{"formula": "trigonal C₃Ge₂PbSi₄", "sg": "P3m1", "xc": "rVV10", "calculated density [g/cc]": 5.261, "average nearest-neighbour interatomic distance [Å]": 2.124, "lattice parameter a [Å]": 3.201, "cell length c [Å]": 17.82, "average first-shell bond length around the Pb site [Å]": 2.458}
{"formula": "SiGe", "sg": "P63/mmc", "xc": "PBE", "calculated density [g/cc]": 4.572, "average nearest-neighbour interatomic distance [Å]": 2.636, "lattice parameter a [Å]": 3.779, "cell length c [Å]": 5.914, "closest interatomic contact involving silicon [Å]": 2.636}
{"formula": "tetragonal Ba₄O₁₅PbSn₅", "sg": "P4/mmm", "xc": "r2SCAN", "calculated density [g/cc]": 7.526, "average nearest-neighbour interatomic distance [Å]": 2.229, "lattice parameter a [Å]": 4.125, "cell length c [Å]": 20.62, "average nearest-neighbor distance at the 12-coordinate Pb site [Å]": 2.899}
{"formula": "cubic strontium gallium tantalate", "sg": "Fm-3m", "case": "biaxial ε∥ = +3%, (110) plane", "xc": "PBEsol", "calculated density [g/cc]": 6.796, "average nearest-neighbour interatomic distance [Å]": 2.136, "minimum first-shell distance around Ta [Å]": 1.985, "longest Ta bond length in the first coordination shell [Å]": 2.006, "out-of-plane strain normal to (110) [%]": -2.010}
{"formula": "Ba2Hf7Se16", "sg": "R-3", "xc": "PBEsol", "calculated density [g/cc]": 7.288, "average nearest-neighbour interatomic distance [Å]": 2.694, "lattice parameter a [Å]": 8.217, "cell length c [Å]": 32.59, "average first-shell bond length around the Se site [Å]": 2.984}
{"formula": "tetragonal CeO₄PdSr", "sg": "I4mm", "xc": "PBE", "calculated density [g/cc]": 6.447, "average nearest-neighbour interatomic distance [Å]": 2.103, "lattice parameter a [Å]": 3.849, "cell length c [Å]": 13.85, "average nearest-neighbor distance at the 5-coordinate Pd site [Å]": 2.097}
{"formula": "monoclinic LuS₂Se₂Ta", "sg": "Pm", "xc": "r²SCAN+D3(BJ)", "calculated density [g/cc]": 6.780, "average nearest-neighbour interatomic distance [Å]": 2.521, "lattice parameter a [Å]": 5.946, "lattice parameter b [Å]": 3.667, "cell length c [Å]": 6.494, "conventional-cell β [deg]": 90.48}
{"formula": "In3Al2B3N8", "sg": "Pmm2", "xc": "PBE+D3(BJ)", "calculated density [g/cc]": 4.252, "average nearest-neighbour interatomic distance [Å]": 1.676, "lattice parameter a [Å]": 2.907, "lattice parameter b [Å]": 6.576, "cell length c [Å]": 11.09, "average nearest-neighbor distance at the 3-coordinate In site [Å]": 2.028}
{"formula": "monoclinic B₂GaN₂P", "sg": "Cm", "xc": "rVV10", "calculated density [g/cc]": 3.016, "average nearest-neighbour interatomic distance [Å]": 1.615, "lattice parameter a [Å]": 5.232, "lattice parameter b [Å]": 7.163, "cell length c [Å]": 5.034, "conventional-cell β [deg]": 118.7}
{"formula": "ScGe2TaS6", "sg": "Fm-3m", "xc": "PBEsol", "calculated density [g/cc]": 4.253, "average nearest-neighbour interatomic distance [Å]": 2.577, "lattice parameter a [Å]": 9.583, "average nearest-neighbor distance at the 12-coordinate Ge site [Å]": 3.388}
{"formula": "GaSb3Se3Te3", "sg": "Cm", "xc": "PBE+D3(BJ)", "calculated density [g/cc]": 6.381, "average nearest-neighbour interatomic distance [Å]": 2.863, "lattice parameter a [Å]": 7.088, "lattice parameter b [Å]": 4.095, "cell length c [Å]": 19.05, "conventional-cell β [deg]": 96.98}
{"formula": "cubic CsF₃Tl", "sg": "Pm-3m", "xc": "PBE", "calculated density [g/cc]": 5.981, "average nearest-neighbour interatomic distance [Å]": 2.590, "lattice parameter a [Å]": 4.784, "average nearest-neighbor distance at the 2-coordinate F site [Å]": 2.392}
{"formula": "trigonal PtS₂Se₂V", "sg": "P3m1", "xc": "PBE+D3(BJ)", "calculated density [g/cc]": 6.689, "average nearest-neighbour interatomic distance [Å]": 2.425, "lattice parameter a [Å]": 3.493, "cell length c [Å]": 22.00, "average nearest-neighbor distance at the 6-coordinate V site [Å]": 2.460}
{"formula": "tetragonal LaLuO₈V₂", "sg": "I-4m2", "xc": "PBEsol", "calculated density [g/cc]": 5.508, "average nearest-neighbour interatomic distance [Å]": 1.817, "lattice parameter a [Å]": 7.202, "cell length c [Å]": 6.320, "average nearest-neighbor distance at the 8-coordinate Lu site [Å]": 2.340}
{"formula": "trigonal AlAs₃B₂", "sg": "P3m1", "xc": "PBEsol", "calculated density [g/cc]": 4.631, "average nearest-neighbour interatomic distance [Å]": 2.151, "lattice parameter a [Å]": 3.538, "cell length c [Å]": 18.09, "average first-shell bond length around the As site [Å]": 2.175}
{"formula": "monoclinic Re₃S₃Se₅W", "sg": "Pm", "xc": "PBE+D3(BJ)", "calculated density [g/cc]": 9.095, "average nearest-neighbour interatomic distance [Å]": 2.452, "lattice parameter a [Å]": 5.696, "lattice parameter b [Å]": 3.154, "cell length c [Å]": 12.54, "conventional-cell β [deg]": 90.15}
{"formula": "CaOsSe3", "sg": "I4/mcm", "xc": "PBE", "calculated density [g/cc]": 6.790, "average nearest-neighbour interatomic distance [Å]": 2.651, "lattice parameter a [Å]": 6.336, "cell length c [Å]": 11.39, "average nearest-neighbor distance at the 2-coordinate Se site [Å]": 2.566}
{"formula": "tetragonal zirconium oxysulfide", "sg": "P-4m2", "case": "at a pressure of 15 GPa", "xc": "PBEsol", "calculated density [g/cc]": 5.246, "average nearest-neighbour interatomic distance [Å]": 2.248, "minimum first-shell distance around Zr [Å]": 2.180, "longest Zr bond length in the first coordination shell [Å]": 2.315, "volume strain εV [%]": -22.37, "observed": "ZrOS (cubic, P213) at ambient pressure: density = 4.87 g/cm³"}
{"formula": "MgZn2", "sg": "C2/m", "xc": "PBE", "calculated density [g/cc]": 5.076, "average nearest-neighbour interatomic distance [Å]": 2.767, "lattice parameter a [Å]": 10.69, "lattice parameter b [Å]": 2.997, "cell length c [Å]": 6.575, "conventional-cell β [deg]": 105.5, "observed": "MgZn2 (η', distorted Ni2In (B8_2) type, P21/m): density = 4.34 g/cm³ (density from lattice constants, precipitate in Al-Zn-Mg alloy, electron diffraction)"}
{"formula": "VZrS2Te2", "sg": "P-6m2", "xc": "rVV10", "calculated density [g/cc]": 5.541, "average nearest-neighbour interatomic distance [Å]": 2.709, "lattice parameter a [Å]": 3.401, "cell length c [Å]": 13.80, "average nearest-neighbor distance at the 6-coordinate V site [Å]": 2.439}
{"formula": "Sn2CSi5", "sg": "Cmm2", "xc": "PBEsol", "calculated density [g/cc]": 4.006, "average nearest-neighbour interatomic distance [Å]": 2.203, "lattice parameter a [Å]": 7.606, "lattice parameter b [Å]": 7.743, "cell length c [Å]": 5.488, "average nearest-neighbor distance at the 4-coordinate C site [Å]": 2.134}
{"formula": "monoclinic CaCd₄Sb₄Ti", "sg": "P2/m", "xc": "PBEsol", "calculated density [g/cc]": 6.567, "average nearest-neighbour interatomic distance [Å]": 2.893, "lattice parameter a [Å]": 7.196, "lattice parameter b [Å]": 4.728, "cell length c [Å]": 7.615, "conventional-cell β [deg]": 90.52}
{"formula": "VWO5", "sg": "Pmc21", "xc": "PBEsol", "calculated density [g/cc]": 4.796, "average nearest-neighbour interatomic distance [Å]": 1.778, "lattice parameter a [Å]": 3.443, "lattice parameter b [Å]": 5.454, "cell length c [Å]": 11.61, "average nearest-neighbor distance at the 5-coordinate V site [Å]": 1.836}
{"formula": "cubic thallium(I) chloride", "sg": "Fm-3m", "case": "+0.75% uniaxial deformation along [001]", "xc": "PBE", "calculated density [g/cc]": 5.718, "average nearest-neighbour interatomic distance [Å]": 3.256, "minimum first-shell distance around Tl [Å]": 3.256, "longest Tl bond length in the first coordination shell [Å]": 3.285, "average transverse strain [%]": -0.141, "observed": "unstrained TlCl (NaCl structure, Fm-3m): density = 6.37 g/cm³"}
{"formula": "trigonal AuSbSn₂", "sg": "P-3m1", "xc": "PBE", "calculated density [g/cc]": 8.467, "average nearest-neighbour interatomic distance [Å]": 2.958, "lattice parameter a [Å]": 4.399}
{"formula": "L12 Ir₃Zr", "xc": "PBE", "calculated density [g/cc]": 17.72, "average nearest-neighbour interatomic distance [Å]": 2.807, "lattice parameter a [Å]": 3.970, "average nearest-neighbor distance at the 12-coordinate Zr site [Å]": 2.807, "observed": "a = 3.943 Å (Cu3Au type)"}
{"formula": "monoclinic MgO₃Zn₂", "sg": "Cm", "xc": "PBEsol", "calculated density [g/cc]": 4.740, "average nearest-neighbour interatomic distance [Å]": 1.969, "lattice parameter a [Å]": 11.82, "lattice parameter b [Å]": 3.260, "cell length c [Å]": 7.616, "conventional-cell β [deg]": 104.3}
{"formula": "orthorhombic AlAsBiP", "sg": "Pmm2", "xc": "PBEsol", "calculated density [g/cc]": 5.235, "average nearest-neighbour interatomic distance [Å]": 2.499, "lattice parameter a [Å]": 4.044, "lattice parameter b [Å]": 4.269, "cell length c [Å]": 6.280, "average nearest-neighbor distance at the 4-coordinate Bi site [Å]": 2.803}
{"formula": "cubic AuCoCuIn", "sg": "F-43m", "xc": "LDA", "calculated density [g/cc]": 12.81, "average nearest-neighbour interatomic distance [Å]": 2.634, "lattice parameter a [Å]": 6.083, "average nearest-neighbor distance at the 8-coordinate Au site [Å]": 2.634}
{"formula": "trigonal ReSe₆SnZr", "sg": "P3m1", "xc": "rev-vdW-DF2", "calculated density [g/cc]": 6.748, "average nearest-neighbour interatomic distance [Å]": 2.653, "lattice parameter a [Å]": 3.714, "cell length c [Å]": 17.92, "average nearest-neighbor distance at the 6-coordinate Re site [Å]": 2.566}
{"formula": "cubic Ga₃La", "sg": "Pm-3m", "xc": "PBEsol", "calculated density [g/cc]": 6.810, "average nearest-neighbour interatomic distance [Å]": 3.107, "lattice parameter a [Å]": 4.395, "average nearest-neighbor distance at the 12-coordinate Ga site [Å]": 3.107}
{"formula": "rhombohedral ordered Mg₀.₅Zn₀.₅O", "sg": "R-3m", "xc": "PBEsol", "calculated density [g/cc]": 5.303, "average nearest-neighbour interatomic distance [Å]": 2.111}